Computed values

Within PBE, tetragonal calcium titanium tin oxide (Ca2TiSnO6) (space group P4/mmm, No. 123) (at 12 GPa) is found to have a calculated band gap of 2.08 eV.

Within HSE06, orthorhombic ordered Zr0.25Hf0.75O2 (space group Pmm2, No. 25) is found to have a calculated band gap of 6.03 eV.